{"formula": "tetragonal ZnRh5KP2", "sg": "P4/mmm, no. 123", "xc": "r²SCAN", "density [g/cm³]": 7.40, "cohesive energy [eV/atom]": 4.49, "states at Fermi level [per eV per atom]": 0.905}
{"formula": "monoclinic Cr5Lu7O18", "sg": "P2_1/c, no. 14", "xc": "r²SCAN+U", "volume [Å³/atom]": 11.1}